LAK ΔSCF on r²SCAN geometries run on amorphous In-Ga-Zn oxide (In:Ga:Zn = 5:1:6), O atom (neighbours Zn at 1.98 Å (which has 3 O), In at 2.05 Å (3 O), In at 2.20 Å (6 O), Zn at 2.38 Å (5 O); 2.9 Å from the defect) at an O vacancy holding one H (charge -1; as H on metal; the missing O was bonded to 1 In and 2 Zn; nearest metals Zn at 1.9 Å, Zn at 2.0 Å, In at 2.4 Å, In at 2.7 Å and Zn at 2.8 Å) (remark: not checked against measurements; a learned potential made the glass; metals trap two of the electrons, and in HSE06 such forms are almost never as stable as charge +1; without the cell's charged background, about 0.2 eV higher per unit of positive charge) finished: oxygen 1s core-level binding energy minus its mean value in the film without defects = -0.10 eV
PBEsol on r²SCAN geometries run on WC (P-6m2), vacancy-mediated migration of rhodium, replacing tungsten, with a tungsten-site vacancy as its partner (remark: not checked against measurements) finished: binding energy of the solute–vacancy pair (positive values mean binding) = 0.62 eV